Crystal & Space group & System & Theory & Theoretical bandgap [eV] & experimental value \\
\hline
AgCuAl4 & R-3m & on the lattice of RuCuAl4 & LDA & 0.00 & - \\
rhombohedral Cs$_2$K$_2$BeBi$_2$ intermetallic & R3m & - & r2SCAN+SOC & 0.59 & - \\
rhombohedral boron monoselenide (BSe) & R$\bar{3}$m & - & HSE06+D3 & 2.83 & - \\
rhombohedral LaH$_2$Br & R$\bar{3}$m & at 3 GPa & HSE06+D3 & 3.23 & - \\
tetragonal magnesium boronitride (Mg$_3$BN$_3$) & P4/mmm & at 15 GPa & GLLB-SC & 1.64 & - \\
orthorhombic iron iodide FeI$_4$ & Cmmm & - & HSE & 0.00 & - \\
zinc blende boron nitride & - & +0.75% shear strain between [110] and [001] & LDA & 4.37 & unstrained BN (zincblende, F-43m): band gap = 6.36 eV (298 K) \\
tetragonal ruthenium nickel silicide Ru$_3$NiSi$_2$ & P$\bar{4}$m2 & - & GGA-PBEsol & 0.00 & - \\